According to HLE17, tetragonal Cu2RhCo4Ni (space group No. 123) has a density of states within about 0.2 eV of the Fermi level of 0.842 states/eV per atom, a spin polarisation near the Fermi level of -70.62 % and a largest spin moment on one atom of 1.794 μB.
At the DFT-HSE06 level, tetragonal SrMoFeP2 (space group No. 119) shows a bulk modulus of 86 GPa.